Simulation summary

Crystal, Space group, Functional, Directionally averaged hole effective mass (harmonic mean) [m_e]
B7 N2 P5, "I4̄m2, tetragonal", LAK, 0.309